formula & space group & theory & DOS within ~0.4 eV of E$_F$ [states/eV per atom] \\
\hline
GeSi$_3$C$_3$Sn & P3m1 & PBE & 0.152 \\